Computed values

Formula & System & Functional & Remark & Tantalum segregation energy relative to the mid-slab position, negative values favorable [eV per Ta] \\
\hline
free-standing (001) slab of monoclinic (P21/c) HfO2 with 6 cation layers & 2×1 cell, bare, doped with 1 Ta for Hf and 1 N for O per 53 Å² cell, dopants in the second cation layer & LDA on r²SCAN+rVV10 geometries & the same calculation in r2SCAN+rVV10 missed its lab check & -0.102 \\